hexagonal BeO(11-20) on hexagonal Ti(10-10) / r2SCAN+rVV10 (remark: an idealized interface; this method failed its lab check) / inverse interface capacitance with frozen ions: -0.9 m²/F / added equivalent oxide thickness with frozen ions: -0.3 Å
TaN(10-11) (P-62m) on cubic YMg(110) / r2SCAN+rVV10 / work of separation: 3.03 J/m² / shortest distance across: 2.17 Å / contact potential: 0.39 eV
tetragonal AgGaS2(110)/SiO2(101) (P41212) heterojunction / r2SCAN+rVV10 with HSE06 band edges / valence offset (film less substrate): 3.06 eV / conduction offset (film less substrate): -2.23 eV
Tl(0001) on GeO2(110) (rutile structure) / r2SCAN+rVV10 / spacing: 2.04 Å
tetragonal AgGaSe2(101) on tetragonal HgI2(001) / r2SCAN+rVV10 / work of separation: 0.19 J/m² / shortest distance across: 3.22 Å / interface dipole: 0.22 eV
TiSi contact on O-terminated diamond(110) / r2SCAN with HSE06 band edges (remark: this method failed its lab check) / electron barrier: 3.27 eV / hole barrier: 2.02 eV
interface between Ti(0001) and ZrC(001) / r2SCAN+rVV10 (remark: this method failed its lab check) / work of separation: 3.47 J/m² / work of adhesion (at most twice the metal's surface energy): 3.47 J/m² / contact angle: 64 degrees
1L-PbBi2Te4/1L-HfS2 / r2SCAN+rVV10 with HSE06 band edges (remark: this method failed a lab check: barrier for holes) / hole barrier from the lower sheet into the upper: -1.234 eV